First-principles data

Formula, Symmetry, Case, Theory, Remark, Net spin on all the C atoms [electrons], Net spin on all the F atoms [electrons], Net spin on all the N atoms [electrons], Net spin on all the Si atoms [electrons]
4H-SiC, P63mc, "F on C's site next to interstitial N, 4H polytype, charge +1, spin 1/2, on the hexagonal site of C, about Cs symmetry", HSE06, "a lower, rearranged state exists", 0.19, 0.09, 0.70, 0.03